DFT results

Compound, Symmetry, Case, Functional, Result
GeSiO4, R3, compare: mixture, PBE against the same mixture, PBE energy relative to the mixture of competing phases 9 meV per atom
RbNa3PbO3, P2_1, -, HSE06, calculated energy band gap 3.1 eV
AuVF7, P1, -, r²SCAN+U, energy of the lowest non-ferromagnetic order relative to the ferromagnetic state -20 meV per magnetic atom
CsKO, R-3m, -, rev-vdW-DF2, E_form -1.2 eV/atom